Q: What does DFT (PBEsol) give for In2AlPAs2 [P3m1]?
A: The transverse wave speed c$_T$ in a polycrystalline solid is 2.599 km/s and the Debye temperature Θ$_D$ from the average sound velocity is 293.6 K.

Task: estimate the DFT (PBEsol) result for In$_5$GaP$_6$ [No. 156].
Answer: transverse wave speed c$_T$ in a polycrystalline solid 2.681 km/s and Debye temperature Θ$_D$ from the average sound velocity 306.6 K

Q: What does SevenNet-l3i5 (machine-learned potential) give for CsRbZn$_2$I$_6$ [No. 8]?
A: The transverse wave speed c$_T$ in a polycrystalline solid is 0.847 km/s and the Debye temperature Θ$_D$ from the average sound velocity is 76.03 K.

Q: What does DFT (PBEsol) give for Ba$_8$Ni$_3$Pt [No. 166]?
A: The transverse wave speed c$_T$ in a polycrystalline solid is 1.169 km/s and the Debye temperature Θ$_D$ from the average sound velocity is 113.2 K.

Task: estimate the SevenNet-0 (machine-learned potential) result for La$_3$GdY$_4$Bi$_4$ [No. 12].
Answer: transverse wave speed c$_T$ in a polycrystalline solid 1.565 km/s and Debye temperature Θ$_D$ from the average sound velocity 166.5 K

Q: What does DFT (PBEsol) give for CaCu$_2$SiS$_2$Se$_2$ [No. 42] (remark: doubtful: it relaxed to a cell whose proportions differ from the given one's by over 8%)?
A: The transverse wave speed c$_T$ in a polycrystalline solid is 2.298 km/s and the Debye temperature Θ$_D$ from the average sound velocity is 280.4 K.

Q: What does DFT (PBEsol) give for Mg$_2$Ge$_2$P$_3$Bi [No. 5]?
A: The transverse wave speed c$_T$ in a polycrystalline solid is 2.352 km/s and the Debye temperature Θ$_D$ from the average sound velocity is 270.6 K.

Q: What does DFT (PBEsol) give for Na$_2$InAsIBr$_5$ [No. 1]?
A: The transverse wave speed c$_T$ in a polycrystalline solid is 1.259 km/s and the Debye temperature Θ$_D$ from the average sound velocity is 132.7 K.

Task: estimate the PET-OMAD-S (machine-learned potential) result for NaGaGeSeS$_3$ [No. 1].
Answer: transverse wave speed c$_T$ in a polycrystalline solid 1.773 km/s and Debye temperature Θ$_D$ from the average sound velocity 202.5 K

Q: What does MACE-MPA-0+D3(BJ) (machine-learned potential) give for Lu$_2$Sc$_2$S$_3$O$_4$ [No. 38]?
A: The transverse wave speed c$_T$ in a polycrystalline solid is 2.877 km/s and the Debye temperature Θ$_D$ from the average sound velocity is 389.8 K.

Task: estimate the PET-OMAD-S (machine-learned potential) result for Cs$_2$Y$_2$MgZnSe$_6$ [No. 38].
Answer: transverse wave speed c$_T$ in a polycrystalline solid 1.781 km/s and Debye temperature Θ$_D$ from the average sound velocity 189.8 K

Task: estimate the r2SCAN meta-GGA result for FeAgO$_4$ [No. 82].
Answer: transverse wave speed c$_T$ in a polycrystalline solid 1.945 km/s and Debye temperature Θ$_D$ from the average sound velocity 266.1 K

Q: What does MACE-MPA-0 (machine-learned potential) give for Co$_9$Cu$_2$Pd [No. 71]?
A: The transverse wave speed c$_T$ in a polycrystalline solid is 3.098 km/s and the Debye temperature Θ$_D$ from the average sound velocity is 455.1 K.

Task: estimate the PET-OMAD-S (machine-learned potential) result for BaCd2C3N6 [C2/m].
Answer: transverse wave speed c$_T$ in a polycrystalline solid 2.149 km/s and Debye temperature Θ$_D$ from the average sound velocity 293.9 K

Task: estimate the r2SCAN meta-GGA result for TiSe [No. 123].
Answer: transverse wave speed c$_T$ in a polycrystalline solid 3.978 km/s and Debye temperature Θ$_D$ from the average sound velocity 513.3 K

Task: estimate the DFT (PBEsol) result for Ag2GeTe2S [Cmc21].
Answer: transverse wave speed c$_T$ in a polycrystalline solid 1.521 km/s and Debye temperature Θ$_D$ from the average sound velocity 170.4 K

Task: estimate the MACE-MPA-0 (machine-learned potential) result for MgZn$_4$Te$_3$Se$_2$ [No. 1].
Answer: transverse wave speed c$_T$ in a polycrystalline solid 2.031 km/s and Debye temperature Θ$_D$ from the average sound velocity 222.7 K

Task: estimate the r2SCAN meta-GGA result for LiAg$_2$Ga$_3$O$_6$ [No. 12].
Answer: transverse wave speed c$_T$ in a polycrystalline solid 2.614 km/s and Debye temperature Θ$_D$ from the average sound velocity 387.0 K

Q: What does PET-OMat-S (machine-learned potential) give for Fe6Pt4NiPd [I4/mmm]?
A: The transverse wave speed c$_T$ in a polycrystalline solid is 2.541 km/s and the Debye temperature Θ$_D$ from the average sound velocity is 353.3 K.

Q: What does DFT (PBEsol) give for Sr2CuAuO4 [P4/mmm]?
A: The transverse wave speed c$_T$ in a polycrystalline solid is 2.184 km/s and the Debye temperature Θ$_D$ from the average sound velocity is 296.6 K.

Task: estimate the PET-OMat-S (machine-learned potential) result for La$_4$Zn$_4$AsP$_3$ [No. 44].
Answer: transverse wave speed c$_T$ in a polycrystalline solid 2.828 km/s and Debye temperature Θ$_D$ from the average sound velocity 334.8 K

Q: What does DFT (PBEsol) give for SnGe$_2$SiO$_8$ [No. 71]?
A: The transverse wave speed c$_T$ in a polycrystalline solid is 4.421 km/s and the Debye temperature Θ$_D$ from the average sound velocity is 686.7 K.

Q: What does SevenNet-0 (machine-learned potential) give for Ta$_3$NbV$_4$Al$_4$ [No. 25] (remark: doubtful: it relaxed to a cell whose proportions differ from the given one's by over 8%)?
A: The transverse wave speed c$_T$ in a polycrystalline solid is 2.427 km/s and the Debye temperature Θ$_D$ from the average sound velocity is 324.9 K.

Task: estimate the DFT (PBEsol) result for Ag2Ni5 [I4/mmm].
Answer: transverse wave speed c$_T$ in a polycrystalline solid 2.504 km/s and Debye temperature Θ$_D$ from the average sound velocity 364.1 K